crystal & symmetry & system & method & remark & result & experiment \\
\hline
Mg2Ge3O8 & C2/m & absolute temperature 300 K & DFT (r2SCAN) & - & cutoff frequency for 50% of the phonon heat transport in 100 nm grains 107 cm-1; cutoff frequency for 90% of the phonon heat transport in 100 nm grains 284 cm-1 & - \\
CaTe2O5 & P2_1/c & - & DFT (r2SCAN) & - & optical dielectric constant 3.55; ionic dielectric constant ε_ion 9.04; refractive index 1.88; double refraction 0.167; reflectivity below the band gap 0.094; electronic dipole polarizability 15.0 Å³ per formula unit & - \\
Ta3SBr7 & Cm & - & r2SCAN+rVV10 and r2SCAN & - & peak electromechanical coupling k² of the shear thickness mode 1.9 %; maximum effective transverse piezoelectric coefficient e_31,f 0.16 C m⁻²; maximum thin-film energy harvesting figure of merit 0.38 GPa & - \\
Sr2Nb2O7 & Cmcm & - & DFT (r2SCAN) & has imaginary modes & optical dielectric constant 4.51; refractive index 2.12; double refraction 0.123; reflectivity below the band gap 0.129; electronic dipole polarizability 19.8 Å³ per formula unit; highest polar LO phonon frequency 859 cm-1 & Sr2Nb2O7 (Cmc21): refractive index 2.16 (at 589 nm, middle principal value) \\